Calculated properties

## Y5Sb4S in I4/m
r2SCAN+rVV10 results
number of 4d electrons per yttrium atom in filled states: 2.0
number of 5s electrons per antimony atom in filled states: 1.5
mean energy of the filled antimony 5s states measured from the Fermi level: -9.68 eV
number of 5p electrons per antimony atom in filled states: 3.9
mean energy of the filled antimony 5p states measured from the Fermi level: -2.80 eV
number of 3p electrons per sulfur atom in filled states: 4.8

## PbEu3I8 in P3m1
r2SCAN+rVV10 results
number of 5p electrons per iodine atom in filled states: 5.3
centre of gravity of the occupied I 5p states with respect to the top of the valence band: -3.77 eV

## YMgPt2Al2 in P-3m1
r²SCAN results
number of 4d electrons per yttrium atom in filled states: 2.0
mean energy of the filled yttrium 4d states measured from the Fermi level: -2.61 eV
number of 5d electrons per platinum atom in filled states: 9.1
mean energy of the filled platinum 5d states measured from the Fermi level: -3.86 eV
number of 3p electrons per aluminum atom in filled states: 2.5
mean energy of the filled aluminum 3p states measured from the Fermi level: -3.36 eV

## Ba2Au4Zn3Ge in P-4m2
r²SCAN results
number of 4s electrons per germanium atom in filled states: 1.7
mean energy of the filled germanium 4s states measured from the Fermi level: -8.34 eV
number of 4p electrons per germanium atom in filled states: 3.5
mean energy of the filled germanium 4p states measured from the Fermi level: -2.88 eV

## PbAmI4 in C2/m
r2SCAN+rVV10 results
number of 6s electrons per lead atom in filled states: 2.0
centre of gravity of the occupied Pb 6s states with respect to the top of the valence band: -8.98 eV
number of 6p electrons per lead atom in filled states: 1.6
number of 6d electrons per americium atom in filled states: 1.5
number of 5f electrons per americium atom in filled states: 7.0
centre of gravity of the occupied Am 5f states with respect to the top of the valence band: -0.24 eV

## BaCl2·H2O in Pnma
r²SCAN results
number of 5p electrons per barium atom in filled states: 6.0
centre of gravity of the occupied Ba 5p states with respect to the top of the valence band: -10.22 eV
number of 2p electrons per oxygen atom in filled states: 5.1
centre of gravity of the occupied O 2p states with respect to the top of the valence band: -4.07 eV
number of 1s electrons per hydrogen atom in filled states: 0.4
centre of gravity of the occupied H 1s states with respect to the top of the valence band: -6.75 eV

## LaAgAu4Ga2 in R-3m
r²SCAN results
number of 5d electrons per lanthanum atom in filled states: 2.0
mean energy of the filled lanthanum 5d states measured from the Fermi level: -2.65 eV
number of 4f electrons per lanthanum atom in filled states: 0.2
mean energy of the filled lanthanum 4f states measured from the Fermi level: -2.13 eV
number of 4d electrons per silver atom in filled states: 9.8
mean energy of the filled silver 4d states measured from the Fermi level: -4.70 eV

## YRhGe in Pnma
r²SCAN results
number of 4d electrons per yttrium atom in filled states: 2.1
mean energy of the filled yttrium 4d states measured from the Fermi level: -2.49 eV
number of 4d electrons per rhodium atom in filled states: 8.3
mean energy of the filled rhodium 4d states measured from the Fermi level: -2.68 eV
number of 4s electrons per germanium atom in filled states: 1.3
mean energy of the filled germanium 4s states measured from the Fermi level: -9.20 eV